ScGaF6 [R-3] by SevenNet-l3i5 (machine-learned potential) -> shear modulus (Hill average) 31.81 GPa, Young's modulus (Hill average) 64.55 GPa, elastic constant C11 59.29 GPa, elastic constant C12 -22.05 GPa, elastic constant C13 17.99 GPa, elastic constant C33 84.99 GPa
monoclinic BaPt2BiSb [P2_1/m, no. 11] by PET-OMat-S (machine-learned potential) -> shear modulus (Hill average) 23.32 GPa, Young's modulus (Hill average) 63.62 GPa, Poisson's ratio (Hill average) 0.364, longitudinal speed of sound in a polycrystal 3.146 km/s, transverse speed of sound in a polycrystal 1.455 km/s, elastic Debye temperature 165.0 K
rhombohedral MgCd5ZnTe7 [R3m, no. 160] by PET-OMAD-S (machine-learned potential) -> shear modulus (Hill average) 13.57 GPa, Young's modulus (Hill average) 36.60 GPa, elastic constant C11 61.24 GPa, elastic constant C12 30.10 GPa, elastic constant C13 27.61 GPa, elastic constant C33 68.26 GPa
orthorhombic CoPt3 [Cmmm, no. 65] by PET-OMat-S (machine-learned potential) -> shear modulus (Hill average) 81.79 GPa, Young's modulus (Hill average) 217.9 GPa, Poisson's ratio (Hill average) 0.332, longitudinal speed of sound in a polycrystal 4.225 km/s, transverse speed of sound in a polycrystal 2.117 km/s, elastic Debye temperature 288.9 K